Simulation summary

- InGaZnO₄ in the amorphous phase, Ga atom (bonded to 4 O; 3.70 Å from the defect) at interstitial H (charge +1; as a hydroxyl; nearest metals In at 2.4 Å, In at 2.6 Å, Ga at 2.9 Å, In at 3.0 Å and Ga at 3.1 Å): r²SCAN (remark: such values missed their lab check; a learned potential made the glass) nuclear quadrupole coupling constant C_Q of ⁷¹Ga -11.8 MHz, electric field gradient asymmetry parameter 0.26